Computed values

- intermetallic Ti2WCu4Al(010) surface (P21/m, No. 11), 8.3 Å film: PBEsol surface energy 2.18 J/m²
- intermetallic Zr2Pd2Au(001) surface (Cmcm, No. 63), 4.9 Å film: r2SCAN surface energy 1.49 J/m²
- intermetallic CoNi5Zn6(010) surface (Cmmm, No. 65), 11.6 Å film: r2SCAN surface energy 1.78 J/m²
- ZrGe2O6(10-11) surface (P-31m, No. 162), 12.4 Å film: PBEsol surface energy 1.14 J/m²
- Mg3S2Se(100) surface (Immm, No. 71), 9.3 Å film: MACE-MPA-0 (machine-learned potential) surface energy 0.74 J/m²
- ZrTa5Ru6 (P2/m), (001) surface, 6.8 Å film: PBEsol surface energy 2.48 J/m²
- La3GaSi (P21/m), (010) surface, 9.7 Å film: optB88-vdW (remark: doubtful: it includes the strain energy of another functional's geometry) surface energy 1.01 J/m²
- KNa2P (potassium sodium phosphide) (Pmmn, No. 59), (010) slab, 9.6 Å film: PET-OMat-S (machine-learned potential) surface energy 0.28 J/m²
- CaCO3 (P-1), (001) surface, 18.7 Å film: MACE-MPA-0 (machine-learned potential) surface energy 0.40 J/m²; vs experiment: CaCO3 (R-3c): surface energy = 0.23 J/m² (single crystal, 298 K)
- intermetallic ScPdGa(11-20) surface (P-6m2, No. 187), 6.5 Å film: MACE-MPA-0 (machine-learned potential) surface energy 1.33 J/m²
- HfRu2Ge (hafnium ruthenium germanide) (Fm-3m, No. 225), (110) slab, 8.8 Å film: HSE06 (remark: doubtful: it includes the strain energy of another functional's geometry) surface energy 2.43 J/m²
- intermetallic MnFe2Ni3(100) surface (P4/nmm, No. 129), 7.0 Å film: PBEsol surface energy 2.66 J/m²